Calculated properties

## rhombohedral SrAu2In (space group #166)
r2SCAN+rVV10 results
near-Fermi-level density of states (DOS, window half-width ≈ 0.4 eV): 0.436 states/eV per atom

## tetragonal NbRh5Si (space group #123)
SOGGA results
near-Fermi-level density of states (DOS, window half-width ≈ 0.4 eV): 0.749 states/eV per atom